| formula | system | functional | remark | result |
|---|---|---|---|---|
| Cl_ads on free-standing monolayer puckered SnSe | - | r2SCAN+rVV10 | such values missed their lab check | transition level (+1/−1) above E_v 0.28 eV; transition level (+1/−1) below E_c 1.11 eV; ε(+1/-1) − E_vac -4.37 eV |
| bare NiSi(010), in the setting Pnma, whose b is the shortest axis | intact adsorbed NH2, coverage 0.89 per nm² | r2SCAN on r2SCAN+rVV10 geometries | the thin slab distorts; the surface is metastable, as it has a lower form | Φ_(surface+adsorbate) 4.43 eV |
| rearranged form of amorphous SiO2 with F | one impact of a neutral 35 eV Ar atom, incident along the normal, on a line that passes 0.56 Å from F 1.4 Å below the top and 0.92 Å from Si 2.3 Å below the top, slab at 0 K, at the moment of the greatest force on the projectile | RPBE on r2SCAN geometries | not checked against measurements; one trajectory, not a mean; a learned potential made the glass | potential energy V (zero for the slab at rest with the projectile far away) 11.92 eV |
| amorphous In-Ga-Zn oxide (In:Ga:Zn = 3:1:2) | O atom (bonded to 4 In; 3.14 Å from the defect) at an O vacancy (charge 0; the missing O was bonded to 2 In, 1 Ga and 1 Zn; nearest metals In at 1.5 Å, In at 1.7 Å, Ga at 2.3 Å, Zn at 2.9 Å and Ga at 3.4 Å) | DFT (r2SCAN) | not checked against measurements; a learned potential made the glass; includes a lasting rearrangement of the glass; with the core hole its sign may differ | initial-state O 1s binding energy relative to the average for oxygen in the defect-free film -0.01 eV; initial-state O 1s core-level binding energy shift relative to the same atom in the defect-free structure -0.11 eV |